At the PBEsol level, CsICl<sub>6</sub> (R-3) ((0001) plane strained biaxially by -3%) shows a strong-absorption onset (α = 10 μm⁻¹) of 2.403 eV, a reflectance R at λ = 589 nm of 25.80 %, a n(589 nm) of 3.064, an imaginary part of the refractive index at 589 nm of 0.002, a n(193 nm) of 1.402 and an imaginary part of the refractive index at 193 nm of 0.000.
At the r²SCAN level, Mg<sub>4</sub>PbSiO<sub>8</sub> (P3m1) shows a strong-absorption onset (α = 10 μm⁻¹) of 3.161 eV, a reflectance R at λ = 589 nm of 11.00 %, a n(589 nm) of 1.992, an imaginary part of the refractive index at 589 nm of 0.000, a n(193 nm) of 1.924 and an imaginary part of the refractive index at 193 nm of 0.120.
According to HSE06, AgRbSn<sub>2</sub>O<sub>3</sub> (R-3m) has a strong-absorption onset (α = 10 μm⁻¹) of 2.693 eV, a reflectance R at λ = 589 nm of 19.49 %, a n(589 nm) of 2.561, an imaginary part of the refractive index at 589 nm of 0.207, a n(193 nm) of 1.359 and an imaginary part of the refractive index at 193 nm of 0.780.
According to GW (G₀W₀@HSE06), Ba2BiSbO6 (R-3) (+1% biaxial strain in the (0001) plane) has a strong-absorption onset (α = 10 μm⁻¹) of 4.487 eV, a reflectance R at λ = 589 nm of 13.15 %, a n(589 nm) of 2.138, an imaginary part of the refractive index at 589 nm of 0.000, a n(193 nm) of 2.248 and an imaginary part of the refractive index at 193 nm of 1.010.